Calculated properties

optB88-vdW//rev-vdW-DF2 run on the reaction 1/2 [Al(N(CH3)2)3]2(g) + Ni(CH2CHCH2)2(g) → NiAl(s) + 3 CH3NCH2(g) + 2 C2H2(g) + 3/2 H2(g) + 2 CH3(g) (remark: this method missed its lab check, putting depositions too far uphill) finished: electronic energy change of the reaction, ΔE = 10.64 eV, free energy of reaction, ΔGr, at 200 °C and a partial pressure of 1 bar for each gas = 4.37 eV, free energy of reaction, ΔGr, at 300 °C and a partial pressure of 1 bar for each gas = 3.26 eV, free energy of reaction, ΔGr, at 400 °C and a partial pressure of 1 bar for each gas = 2.15 eV
rev-vdW-DF2 run on the reaction Co(iPr-amd)2(g) + 2 SiH3CH3(g) → CoSi2(s) + 2 CH3CH(CH3)NCCH2(g) + 2 CH3CN(g) + 2 C2H4(g) + 7 H2(g), iPr-amd: N,N'-diisopropylacetamidinate (remark: this method missed its lab check, putting depositions too far uphill) finished: electronic energy change of the reaction, ΔE = 6.29 eV, free energy of reaction, ΔGr, at 200 °C and a partial pressure of 1 bar for each gas = -1.85 eV, free energy of reaction, ΔGr, at 300 °C and a partial pressure of 1 bar for each gas = -3.26 eV, free energy of reaction, ΔGr, at 400 °C and a partial pressure of 1 bar for each gas = -4.68 eV
RPBE//rev-vdW-DF2 run on the reaction 1/2 [NiCl2]2(g) → Ni(s) + Cl2(g) (remark: this method missed its lab check, putting depositions too far uphill) finished: electronic energy change of the reaction, ΔE = 1.18 eV, free energy of reaction, ΔGr, at 200 °C and a partial pressure of 1 bar for each gas = 1.05 eV, free energy of reaction, ΔGr, at 300 °C and a partial pressure of 1 bar for each gas = 1.03 eV, free energy of reaction, ΔGr, at 400 °C and a partial pressure of 1 bar for each gas = 1.01 eV
r2SCAN+rVV10//rev-vdW-DF2 run on the reaction Mo(C6H6)2(g) + 12 HCOOH(g) → Mo(s) + 24 CO(g) + 18 H2(g) (remark: this method missed its lab check, putting depositions too far uphill) finished: electronic energy change of the reaction, ΔE = 30.66 eV, free energy of reaction, ΔGr, at 200 °C and a partial pressure of 1 bar for each gas = 6.40 eV, free energy of reaction, ΔGr, at 300 °C and a partial pressure of 1 bar for each gas = 2.33 eV, free energy of reaction, ΔGr, at 400 °C and a partial pressure of 1 bar for each gas = -1.76 eV